Calculations on an O atom (bonded to 4 In; 3.78 Å from the defect) at an O vacancy (charge 0; the missing O was bonded to 4 In; nearest metals In at 1.9 Å, In at 2.1 Å, In at 2.3 Å, In at 2.8 Å and In at 3.9 Å) in a-In2O3 with r2SCAN (remark: such values missed their lab check; a learned potential made the glass; the structure isn't a minimum in HSE06; it may ionize in a larger cell) yield a ¹⁷O NMR quadrupolar coupling parameter C_Q of -2.05 MHz and a ηQ of 0.38.
Calculations on an O atom (bonded to 1 In and 2 Ga; 2.73 Å from the defect) at an O vacancy (charge +2; the missing O was bonded to 2 In, 1 Ga and 1 Zn; nearest metals In at 2.5 Å, Zn at 2.5 Å, In at 2.6 Å, Ga at 3.1 Å and Ga at 3.1 Å) in amorphous oxide with a metal composition of In:Ga:Zn = 3:2:1 with r2SCAN (remark: such values missed their lab check; a learned potential made the glass) yield a ¹⁷O NMR quadrupolar coupling parameter C_Q of 4.16 MHz and a ηQ of 0.62.
With LAK on r²SCAN geometries, we obtain for an O atom (bonded to 4 Zn; 3.50 Å from the defect) at interstitial H (charge -1; as a hydroxyl; nearest metals Zn at 2.6 Å, Ga at 2.6 Å, Zn at 2.7 Å, Zn at 2.8 Å and Ga at 2.9 Å) in amorphous Ga-Zn oxide (Ga:Zn = 1:1) (remark: such values missed their lab check; a learned potential made the glass; metals trap two of the electrons) a ¹⁷O NMR quadrupolar coupling parameter C_Q of -0.61 MHz.
With r2SCAN, we obtain for an O atom (bonded to 2 In and 1 Zn; to 3 In and 1 Zn without the defect; 3.45 Å from the defect) at interstitial H (charge -1; as a hydroxyl; nearest metals In at 2.6 Å, Zn at 2.8 Å, In at 2.8 Å, In at 2.9 Å and In at 3.0 Å) in amorphous oxide with a metal composition of In:Ga:Zn = 3:1:1 (remark: such values missed their lab check; a learned potential made the glass; it may ionize in a larger cell; metals trap two of the electrons, and in HSE06 such forms are almost never as stable as charge +1; includes a lasting rearrangement of the glass) a ¹⁷O NMR quadrupolar coupling parameter C_Q of 2.08 MHz and a ηQ of 0.18.
With r2SCAN, we obtain for an O atom (bonded to 3 Ga; 3.08 Å from the defect) at interstitial H (charge +1; as a hydroxyl; nearest metals Ga at 2.5 Å, Ga at 2.5 Å, Ga at 2.8 Å, Zn at 3.1 Å and Zn at 3.3 Å) in amorphous Ga-Zn oxide (Ga:Zn = 5:1) (remark: such values missed their lab check; a learned potential made the glass) a ¹⁷O NMR quadrupolar coupling parameter C_Q of 5.14 MHz and a ηQ of 0.34.
Calculations on an O atom (bonded to 1 Ga and 2 Zn; 3.29 Å from the defect) at an O vacancy holding one H (charge -1; as H on metal; the missing O was bonded to 4 Zn; nearest metals Zn at 1.7 Å, Zn at 2.0 Å, Zn at 2.3 Å, Zn at 2.7 Å and Zn at 3.3 Å) in Ga-Zn-O in the amorphous phase (Ga:Zn at. ratio 1:2) with HSE06 on r²SCAN geometries (remark: such values missed their lab check; a learned potential made the glass; it may ionize in a larger cell; metals trap two of the electrons, and in HSE06 such forms are almost never as stable as charge +1; includes a lasting rearrangement of the glass) yield a ¹⁷O NMR quadrupolar coupling parameter C_Q of 5.19 MHz.
Calculations on an O atom (bonded to 2 In and 1 Ga; 3.44 Å from the defect) at an O vacancy holding one H (charge -1; as H on metal; the missing O was bonded to 2 Ga; nearest metals Ga at 1.4 Å, Ga at 1.7 Å, Ga at 2.6 Å, In at 2.9 Å and In at 3.5 Å) in In-Ga-O in the amorphous phase (In:Ga at. ratio 1:2) with r2SCAN (remark: such values missed their lab check; a learned potential made the glass; metals trap two of the electrons, and in HSE06 such forms are almost never as stable as charge +1) yield a ¹⁷O NMR quadrupolar coupling parameter C_Q of 3.60 MHz and a ηQ of 0.18.
With HSE06 on r²SCAN geometries, we obtain for an O atom (bonded to 3 Zn; to 1 In and 3 Zn without the defect; 2.92 Å from the defect) at interstitial H (charge -1; as H on metal; nearest metals Zn at 1.6 Å, In at 1.9 Å, Ga at 2.5 Å, Ga at 3.0 Å and Ga at 3.4 Å) in amorphous oxide with a metal composition of In:Ga:Zn = 1:1:2 (remark: such values missed their lab check; a learned potential made the glass; usually not the lowest form at this charge; includes a lasting rearrangement of the glass) a ¹⁷O NMR quadrupolar coupling parameter C_Q of 2.88 MHz.
With r²SCAN with semicore states, we obtain for an O atom (bonded to 4 In at 2.07 to 2.36 Å) in amorphous oxide with a metal composition of In:Ga:Zn = 4:1:1 (defect-free, melt-quenched sample 5) (remark: such values missed their lab check; a learned potential made the glass) a ¹⁷O NMR quadrupolar coupling parameter C_Q of 2.82 MHz.
Calculations on an O atom (bonded to 1 In and 3 Zn; 3.12 Å from the defect) at an O vacancy with one H 4.2 Å away (charge -1; as H on metal; the missing O was bonded to 1 Ga and 3 Zn; the metals nearest to the vacant site are Zn at 1.4 Å, Zn at 1.4 Å, Zn at 1.6 Å, Zn at 3.4 Å and Zn at 3.4 Å) in amorphous oxide with a metal composition of In:Ga:Zn = 1:3:6 with r2SCAN (remark: such values missed their lab check; a learned potential made the glass; metals trap two of the electrons, and in HSE06 such forms are almost never as stable as charge +1) yield a ¹⁷O NMR quadrupolar coupling parameter C_Q of 2.28 MHz and a ηQ of 0.42.
Calculations on an O atom (bonded to 3 In; 3.38 Å from the defect) at an O vacancy with one H 3.0 Å away (charge -1; as H on metal; the missing O was bonded to 2 In and 1 Zn; the metals nearest to the vacant site are In at 1.4 Å, In at 2.4 Å, Zn at 2.6 Å, Ga at 3.1 Å and In at 3.7 Å) in low-density a-InGaZnO4 model with ρ = 4.75 g·cm⁻³ with r2SCAN (remark: such values missed their lab check; a learned potential made the glass; metals trap two of the electrons, and in HSE06 such forms are almost never as stable as charge +1) yield a ¹⁷O NMR quadrupolar coupling parameter C_Q of 5.79 MHz and a ηQ of 0.71.
With r2SCAN, we obtain for an O atom (bonded to 1 In and 3 Zn; 3.47 Å from the defect) at interstitial H (charge -1; as a hydroxyl; nearest metals Zn at 2.5 Å, In at 2.5 Å, Zn at 2.5 Å, In at 2.9 Å and Zn at 3.1 Å) in amorphous In-Zn oxide (In:Zn = 2:1) (remark: such values missed their lab check; a learned potential made the glass; it may ionize in a larger cell; metals trap two of the electrons, and in HSE06 such forms are almost never as stable as charge +1) a ¹⁷O NMR quadrupolar coupling parameter C_Q of -1.82 MHz and a ηQ of 0.62.
Calculations on an O atom (bonded to 2 In and 1 Ga; 3.78 Å from the defect) at an O vacancy holding one H (charge -1; as H on metal; the missing O was bonded to 4 In; nearest metals In at 2.1 Å, In at 2.2 Å, In at 2.3 Å, In at 2.4 Å and Ga at 2.7 Å) in In-Ga-O in the amorphous phase (In:Ga at. ratio 2:1) with LAK on r²SCAN geometries (remark: such values missed their lab check; a learned potential made the glass; it may ionize in a larger cell; metals trap two of the electrons, and in HSE06 such forms are almost never as stable as charge +1) yield a ¹⁷O NMR quadrupolar coupling parameter C_Q of 5.43 MHz.
Calculations on an O atom (bonded to 1 Ga and 3 Zn; 3.39 Å from the defect) at interstitial H (charge -1; as a hydroxyl; nearest metals Ga at 2.3 Å, Zn at 2.6 Å, Zn at 2.7 Å, Ga at 2.7 Å and Ga at 3.4 Å) in amorphous Ga-Zn oxide (Ga:Zn = 1:5) with r2SCAN (remark: such values missed their lab check; a learned potential made the glass; metals trap two of the electrons, and in HSE06 such forms are almost never as stable as charge +1) yield a ¹⁷O NMR quadrupolar coupling parameter C_Q of 1.86 MHz and a ηQ of 0.70.
With HSE06 on r²SCAN geometries, we obtain for an O atom (bonded to 1 In and 2 Ga; 2.31 Å from the defect) at an O vacancy holding two H (charge 0; as two H on metals; the missing O was bonded to 1 In and 2 Ga; nearest metals Ga at 1.6 Å, Ga at 2.1 Å, In at 2.4 Å, Ga at 3.2 Å and Ga at 3.6 Å) in amorphous In-Ga oxide (In:Ga = 1:5) (remark: such values missed their lab check; a learned potential made the glass) a ¹⁷O NMR quadrupolar coupling parameter C_Q of 5.12 MHz.
With LAK on r²SCAN geometries, we obtain for an O atom (bonded to 3 Ga; 3.08 Å from the defect) (the higher in coupling of 2 such) at an O vacancy holding one H (charge +1; as H on metal; the missing O was bonded to 3 Ga; nearest metals Ga at 1.6 Å, Ga at 2.8 Å, Ga at 3.0 Å, Ga at 3.1 Å and Ga at 3.3 Å) in amorphous Ga2O3 (remark: such values missed their lab check; a learned potential made the glass) a ¹⁷O NMR quadrupolar coupling parameter C_Q of 6.13 MHz.
Calculations on an O atom (bonded to 2 Ga and 1 Zn; 3.00 Å from the defect) at an O vacancy (charge 0; the missing O was bonded to 2 In, 1 Ga and 1 Zn; nearest metals Zn at 1.4 Å, In at 1.8 Å, In at 2.3 Å, Ga at 2.7 Å and Ga at 3.8 Å) in amorphous oxide with a metal composition of In:Ga:Zn = 2:3:1 with LAK on r²SCAN geometries (remark: such values missed their lab check; a learned potential made the glass) yield a ¹⁷O NMR quadrupolar coupling parameter C_Q of 6.16 MHz.
Calculations on an O atom (bonded to 2 Ga and 1 Zn at 1.85 to 1.99 Å) in amorphous Ga-Zn oxide (Ga:Zn = 2:1) (defect-free, quenched sample 8) with LAK on r²SCAN geometries (remark: such values missed their lab check; a learned potential made the glass; the sign means little, as η is near 1) yield a ¹⁷O NMR quadrupolar coupling parameter C_Q of -5.45 MHz.
With r2SCAN, we obtain for an O atom (bonded to 2 In and 2 Zn; 3.99 Å from the defect) at an O vacancy with one H 2.3 Å away (charge -1; as H on metal; the missing O was bonded to 1 In, 2 Ga and 1 Zn; the metals nearest to the vacant site are Ga at 1.6 Å, In at 1.7 Å, Ga at 2.5 Å, Zn at 2.6 Å and In at 3.7 Å) in amorphous oxide with a metal composition of In:Ga:Zn = 1:2:1 (remark: such values missed their lab check; a learned potential made the glass; metals trap two of the electrons, and in HSE06 such forms are almost never as stable as charge +1) a ¹⁷O NMR quadrupolar coupling parameter C_Q of -1.62 MHz and a ηQ of 0.78.
With r2SCAN, we obtain for an O atom (bonded to 2 In and 1 Ga; 2.91 Å from the defect) at interstitial H (charge +1; as a hydroxyl; nearest metals In at 2.6 Å, In at 2.6 Å, In at 3.0 Å, In at 3.4 Å and In at 3.4 Å) in amorphous In-Ga oxide (In:Ga = 1:1) (remark: such values missed their lab check; a learned potential made the glass) a ¹⁷O NMR quadrupolar coupling parameter C_Q of 4.24 MHz and a ηQ of 0.44.
Calculations on an O atom (bonded to 3 In and 1 Zn; 3.36 Å from the defect) at an O vacancy with one H 2.8 Å away (charge -1; as H on metal; the missing O was bonded to 3 In; the metals nearest to the vacant site are In at 1.5 Å, In at 1.9 Å, In at 2.3 Å, In at 2.8 Å and In at 3.4 Å) in amorphous In-Zn oxide (In:Zn = 5:1) with LAK on r²SCAN geometries (remark: such values missed their lab check; a learned potential made the glass; metals trap two of the electrons, and in HSE06 such forms are almost never as stable as charge +1; the sign means little, as η is near 1) yield a ¹⁷O NMR quadrupolar coupling parameter C_Q of -2.10 MHz.
Calculations on an O atom (bonded to 2 In, 1 Ga and 1 Zn at 1.83 to 2.42 Å) in amorphous oxide with a metal composition of In:Ga:Zn = 2:1:3 (defect-free, melt-quenched sample 7) with r²SCAN with semicore states (remark: such values missed their lab check; a learned potential made the glass) yield a ¹⁷O NMR quadrupolar coupling parameter C_Q of -2.57 MHz.
With r²SCAN with semicore states, we obtain for an O atom (bonded to 3 In at 2.06 to 2.14 Å) in In-Ga-O in the amorphous phase (In:Ga at. ratio 3:1) (defect-free, melt-quenched sample 8) (remark: such values missed their lab check; a learned potential made the glass) a ¹⁷O NMR quadrupolar coupling parameter C_Q of 4.75 MHz.
With LAK on r²SCAN geometries, we obtain for an O atom (bonded to 2 Ga and 1 Zn at 1.81 to 2.04 Å) in amorphous oxide with a metal composition of In:Ga:Zn = 1:4:1 (defect-free, melt-quenched sample 6) (remark: such values missed their lab check; a learned potential made the glass) a ¹⁷O NMR quadrupolar coupling parameter C_Q of 4.48 MHz.
Calculations on an O atom (bonded to 1 In and 3 Zn at 1.96 to 2.16 Å) in In-Zn-O in the amorphous phase (In:Zn at. ratio 1:2) (defect-free, melt-quenched sample 4) with r²SCAN with semicore states (remark: such values missed their lab check; a learned potential made the glass) yield a ¹⁷O NMR quadrupolar coupling parameter C_Q of -1.67 MHz.
With HSE06 on r²SCAN geometries, we obtain for an O atom (bonded to 1 In and 3 Zn; 2.36 Å from the defect) at interstitial H (charge -1; as H on metal; nearest metals Zn at 1.6 Å, Zn at 1.9 Å, In at 2.2 Å, Zn at 3.0 Å and Zn at 3.1 Å) in In-Zn-O in the amorphous phase (In:Zn at. ratio 1:3) (remark: such values missed their lab check; a learned potential made the glass; usually not the lowest form at this charge) a ¹⁷O NMR quadrupolar coupling parameter C_Q of 2.62 MHz.
With r²SCAN with semicore states, we obtain for an O atom (bonded to 1 Ga and 2 Zn at 1.91 to 1.97 Å) in amorphous oxide with a metal composition of In:Ga:Zn = 2:1:2 (defect-free, melt-quenched sample 6) (remark: such values missed their lab check; a learned potential made the glass) a ¹⁷O NMR quadrupolar coupling parameter C_Q of -1.90 MHz.
With HSE06 on r²SCAN geometries, we obtain for an O atom (bonded to 1 In, 1 Ga and 2 Zn; 3.05 Å from the defect) at interstitial H (charge +1; as a hydroxyl; nearest metals Ga at 2.3 Å, In at 2.5 Å, Ga at 2.8 Å, In at 2.9 Å and Zn at 3.0 Å) in amorphous oxide with a metal composition of In:Ga:Zn = 5:1:3 (remark: such values missed their lab check; a learned potential made the glass; includes a lasting rearrangement of the glass) a ¹⁷O NMR quadrupolar coupling parameter C_Q of 3.90 MHz.
With HSE06 on r²SCAN geometries, we obtain for an O atom (bonded to 2 In and 2 Zn; 3.97 Å from the defect) at an O vacancy holding one H (charge -1; as H on metal; the missing O was bonded to 2 In and 1 Ga; nearest metals In at 2.0 Å, In at 2.1 Å, Ga at 2.1 Å, Zn at 2.7 Å and Zn at 3.2 Å) in amorphous oxide with a metal composition of In:Ga:Zn = 2:1:1 (remark: such values missed their lab check; a learned potential made the glass; it may ionize in a larger cell; metals trap two of the electrons, and in HSE06 such forms are almost never as stable as charge +1) a ¹⁷O NMR quadrupolar coupling parameter C_Q of -4.21 MHz.